## wurtzite ZnTe
HSE06, on the structure from r2SCAN+rVV10 results
HSE06 electronic dielectric constant: 7.20
measured: ZnTe (sphalerite, F-43m): electronic permittivity = 7.28